First-principles data

Task: estimate the PBE result for a (110)-oriented MoReS2Te2 surface (Imm2) (15.3 Å film).
Answer: specific surface energy 0.41 J m-2

Task: estimate the PBE result for a (100)-oriented TiCoSi surface (Pnma) (9.2 Å film).
Answer: specific surface energy 2.65 J m-2

Task: estimate the PET-MAD-S 1.6 (machine-learned potential) result for a (010)-oriented ordered Cd0.25Zn0.75S surface (Amm2) (14.0 Å film).
Answer: specific surface energy 1.43 J m-2

Task: estimate the PBE+D3(BJ) result for the (100) surface of In3Al2As2Sb3 (Imm2) (8.9 Å film) (remark: doubtful: it includes the strain energy of another functional's geometry).
Answer: specific surface energy 0.61 J m-2

Q: What does PET-MAD-S 1.6 (machine-learned potential) give for a (11-20)-oriented TaNbN surface (P3m1) (7.7 Å film)?
A: The specific surface energy is 2.91 J m-2.

Q: What does rVV10 give for a (001)-oriented rock-salt CsCl surface (Fm-3m) (3.5 Å film) (remark: doubtful: it includes the strain energy of another functional's geometry)?
A: The specific surface energy is 0.18 J m-2.

Task: estimate the PBE result for a (100)-oriented CoNiGeSi surface (P2_1) (4.5 Å film).
Answer: specific surface energy 0.95 J m-2

Q: What does PET-OMAD-S (machine-learned potential) give for the (11-20) surface of Hf3ZrCN3 (R3m) (8.1 Å film)?
A: The specific surface energy is 3.04 J m-2.